Crystal; Symmetry; Theory; Wavelength (dip in reflectance) [nm]; Reflectance (dip in reflectance) [%]
LaMgNiSn2; P4/nmm; r²SCAN; 470; 45
Hf₃TaN₂; Cmcm; r²SCAN; 540; 40
SrCuAuP; P4/nmm; r²SCAN; 410; 27
Sr₂PtSi₂; C2/m; r²SCAN; 630; 37
MgHfIrCu; F4̄3m; r²SCAN; 480; 34
ScNi₄Sn; F4̄3m; r²SCAN; 460; 51
NbPtGa; P6̄m2; r²SCAN; 610; 52
CrCoAs; P6̄2m; r²SCAN; 690; 46